Computed values

DFT-PBEsol run on Cr5PoTe4 [I4/m] finished: phonon-limited resistivity along the most conductive direction at 300 K = 22.60 micro-ohm cm
Boltzmann equation in the hybrid HSE06 run on BaLa4O13Si3 [#174] finished: κC/(κP + κC) at 300 K (phonon BTE, HSE06) = 29.24 %, max/min LTC anisotropy at 300 K (DFT-HSE06 + BTE) = 1.18, smallest eigenvalue of κ_lat (HSE06, phonon BTE, T = 300 K) = 1.56 W/(m K), mean relative phonon linewidth at 300 K (HSE06) = 4.0 %, average lattice thermal conductivity at 300 K from the Boltzmann transport equation (HSE06) = 1.74 W/(m K)